Calculations on TaInS2 in P-6m2 with DFT (r2SCAN) yield a volume per atom of 20.9 Å3/atom.
With r²SCAN+U, we obtain for Ba2GdCu3O6 in P4/mmm a bulk modulus B_0 of 107 GPa.